DFT results

ScAgSn2 (P4/mmm) was studied in PET-OMAD-S (machine-learned potential), where its bulk modulus equals 78 GPa.
CsKCaH4 (I4mm, No. 107) was studied in PET-OMAD-S+D3(BJ) (machine-learned potential), where its bulk modulus equals 19 GPa.
RuPdSi (F-43m, No. 216) was studied in SOGGA, where its bulk modulus equals 221 GPa.
CdAt2 (R-3m) was studied in optB88-vdW, where its bulk modulus equals 17 GPa.
MgCu2SnTe4 (I-42m, No. 121) was studied in r²SCAN, where its bulk modulus equals 48 GPa.
Sr2Ag2SeTeF2 (P4mm, No. 99) was studied in PBE0, where its bulk modulus equals 52 GPa.
CsAgCdTe2 (I-4m2, No. 119) was studied in PET-OMat-S+D3(BJ) (machine-learned potential), where its bulk modulus equals 24 GPa.
Within MACE-MPA-0 (machine-learned potential), Au5Sn2 (P4/mmm) is found to have a bulk modulus of 81 GPa.
Within PBEsol, MgZnAl4O8 (R3m, No. 160) is found to have a bulk modulus of 197 GPa.
Within PBEsol, LaPdSb (F-43m, No. 216) is found to have a bulk modulus of 88 GPa.
Within PET-OMAD-S (machine-learned potential), ScHfTi4 (P-6) is found to have a bulk modulus of 90 GPa.
Within SevenNet-0 (machine-learned potential), InAl3Sb2As2 (Amm2, No. 38) is found to have a bulk modulus of 53 GPa.